Simulation summary

Y4AlGe8 in Pmm2 was studied in r²SCAN, where its unscreened Drude plasma energy equals 3.34 eV, its smallest principal value of unscreened ħω_p equals 1.50 eV, its lowest-energy plasmon equals 15.59 eV, its LSPR quality factor −ε′/ε″ (λ = 633 nm) equals 0.31, its solar absorptivity of the opaque material equals 36 % and its daylight transmission at 10 nm thickness equals 23 %. Within r²SCAN, Pd3Zn3Al intermetallic in R-3m is found to have an unscreened Drude plasma energy of 4.99 eV, a smallest principal value of unscreened ħω_p of 4.90 eV, a lowest-energy plasmon of 12.85 eV, a LSPR quality factor −ε′/ε″ (λ = 633 nm) of 1.8, a solar absorptivity of the opaque material of 25 % and a daylight transmission at 10 nm thickness of 46 %. Within r²SCAN, Mg5InSn3 intermetallic in P6_3/mcm is found to have an unscreened Drude plasma energy of 4.88 eV, a smallest principal value of unscreened ħω_p of 4.17 eV, a lowest-energy plasmon of 12.60 eV, a LSPR quality factor −ε′/ε″ (λ = 633 nm) of 0.93, a solar absorptivity of the opaque material of 21 % and a daylight transmission at 10 nm thickness of 14 %. Within r²SCAN, CaMgAl in Pmmn is found to have an unscreened Drude plasma energy of 4.18 eV, a smallest principal value of unscreened ħω_p of 1.64 eV, a lowest-energy plasmon of 11.34 eV, a LSPR quality factor −ε′/ε″ (λ = 633 nm) of 1.0, a solar absorptivity of the opaque material of 34 % and a daylight transmission at 10 nm thickness of 33 %. Within r²SCAN, Ca2MgScSe4 in P2/m is found to have an unscreened Drude plasma energy of 2.89 eV, a smallest principal value of unscreened ħω_p of 2.63 eV, a lowest-energy plasmon of 1.28 eV, a width of the transparency window above the plasmon of 0.11 eV, a solar absorptivity of the opaque material of 75 % and a daylight transmission at 10 nm thickness of 88 %. Within r²SCAN, Au3Sn4As (gold tin arsenide) in Cmmm is found to have an unscreened Drude plasma energy of 6.53 eV, a smallest principal value of unscreened ħω_p of 6.20 eV, a lowest-energy plasmon of 11.30 eV, a LSPR quality factor −ε′/ε″ (λ = 633 nm) of 1.4, a solar absorptivity of the opaque material of 17 % and a daylight transmission at 10 nm thickness of 14 %. La4MgNi in F-43m was studied in r²SCAN, where its unscreened Drude plasma energy equals 1.41 eV, its lowest-energy plasmon equals 9.94 eV, its LSPR quality factor −ε′/ε″ (λ = 633 nm) equals 0.66, its solar absorptivity of the opaque material equals 33 %, its daylight transmission at 10 nm thickness equals 25 % and its absorptive part ε_2 of the interband dielectric function averaged from 800 to 2500 nm equals 58. YIrCu4 in F-43m was studied in r²SCAN, where its unscreened Drude plasma energy equals 3.38 eV, its lowest-energy plasmon equals 8.64 eV, its LSPR quality factor −ε′/ε″ (λ = 633 nm) equals 0.05, its solar absorptivity of the opaque material equals 39 %, its daylight transmission at 10 nm thickness equals 19 % and its absorptive part ε_2 of the interband dielectric function averaged from 800 to 2500 nm equals 40.